Calculated properties

| Formula | Symmetry | Case | Method | Remark | Substitution energy [eV] |
|---|---|---|---|---|---|
| BaSrPdAl | No. 160 | In substitutional on Al, 1 in 7 | HSE06 hybrid DFT | - | -0.2 |
| Mn2CoAl | No. 216 | Ag substitutional on Mn (next to 4 Co and 4 Mn), 1 in 16 | r2SCAN meta-GGA | doubtful: the run may have ended in a false, metastable or unconverged electronic or spin state | 1.4 |